Computed values

The (110) facet of intermetallic Mg2Au3Bi [P4/mmm] (4.7 Å thick film) was studied in GGA-PBEsol, where its γ_surf equals 0.74 J/m^2.
The (10-10) facet of Ba3FeSb2O6 [P-3m1] (5.0 Å thick film) was studied in r²SCAN (remark: not the ground state), where its γ_surf equals 0.66 J/m^2.
Within vdW-DF-cx, the (110) surface of CaSbO4 [P-1] (11.4 Å film) (remark: doubtful: it includes the strain energy of another functional's geometry) is found to have a γ_surf of 0.87 J/m^2.
The (0001) surface of D024 TiPt3 [P63/mmc] (11.2 Å film) was studied in optB88-vdW (remark: doubtful: it includes the strain energy of another functional's geometry), where its γ_surf equals 2.04 J/m^2.
The (11-20) facet of barium ruthenium oxide BaRu2O6 [P-31m] (10.6 Å thick film) was studied in GGA-PBEsol, where its γ_surf equals 0.68 J/m^2.
The (100) facet of intermetallic Ca2Ag [I4/mcm] (14.8 Å thick film) was studied in LDA (remark: doubtful: it includes the strain energy of another functional's geometry), where its γ_surf equals 0.99 J/m^2.
Within HSE12s, the (110) facet of ruthenium rhodium aluminum silicide RuRhAlSi [F-43m] (4.2 Å thick film) (remark: doubtful: it includes the strain energy of another functional's geometry) is found to have a γ_surf of 2.08 J/m^2.
The (11-20) facet of intermetallic BaPd2Au [R-3m] (4.6 Å thick film) was studied in HISS (remark: doubtful: it includes the strain energy of another functional's geometry), where its γ_surf equals 0.86 J/m^2.
The (001) facet of intermetallic Pt2Pd5 [C2/m] (12.2 Å thick film) was studied in EAM (force field), where its γ_surf equals 1.79 J/m^2.
The (010) facet of intermetallic MgNiIn [Pnma] (8.6 Å thick film) was studied in HSE (remark: doubtful: it includes the strain energy of another functional's geometry), where its γ_surf equals 1.01 J/m^2.
Within optPBE-vdW, the (001) surface of Rb2MgCl2Br2 [I4/mmm] (8.4 Å film) is found to have a γ_surf of 0.17 J/m^2.
Within r²SCAN, the (100) facet of intermetallic Ti2TaAl9 [C2/m] (13.7 Å thick film) is found to have a γ_surf of 1.68 J/m^2.
Within r2SCAN+SOC, the (11-20) facet of In3Ga2P4Sb [R3m] (8.2 Å thick film) is found to have a γ_surf of 0.50 J/m^2.
Within optB88-vdW, the (010) facet of intermetallic SrRhZn [Pnma] (9.0 Å thick film) (remark: doubtful: it includes the strain energy of another functional's geometry) is found to have a γ_surf of 0.96 J/m^2.
Within BEEF-vdW, the (100) surface of TiCoAl [I4mm] (4.2 Å film) (remark: doubtful: it includes the strain energy of another functional's geometry) is found to have a γ_surf of 2.37 J/m^2.
Within HSE, the (11-20) facet of barium rhodium antimonide BaRh2Sb [R-3m] (6.7 Å thick film) (remark: doubtful: it includes the strain energy of another functional's geometry) is found to have a γ_surf of 0.99 J/m^2.
Within HSE, the (010) surface of Y4ZnGa3 [Imm2] (10.7 Å film) (remark: doubtful: it includes the strain energy of another functional's geometry) is found to have a γ_surf of 1.36 J/m^2.
The (100) surface of Zr8Cu [I4/mmm] (4.7 Å film) was studied in PET-OMat-S (machine-learned potential), where its γ_surf equals 1.60 J/m^2.
The (100) surface of RhCo2Pt [I-4m2] (7.4 Å film) was studied in r²SCAN, where its γ_surf equals 2.27 J/m^2.
The (100) surface of Be2Zn3SSe4 [I-4m2] (5.7 Å film) was studied in r2SCAN+rVV10, where its γ_surf equals 0.62 J/m^2.
The (001) surface of TiZnBi [I4/mmm] (13.7 Å film) was studied in LDA (remark: doubtful: it includes the strain energy of another functional's geometry), where its γ_surf equals 0.49 J/m^2.
The (11-20) facet of titanium vanadium carbide TiVC2 [P63/mmc] (7.4 Å thick film) was studied in GGA-PBEsol, where its γ_surf equals 3.37 J/m^2.
The (11-20) facet of Ti4InC2P [P-6m2] (4.7 Å thick film) was studied in GGA-PBEsol, where its γ_surf equals 2.46 J/m^2.
The (001) facet of lutetium vanadium oxide LuVO3 [Pnma] (7.7 Å thick film) was studied in HSE (remark: doubtful: it includes the strain energy of another functional's geometry), where its γ_surf equals 1.61 J/m^2.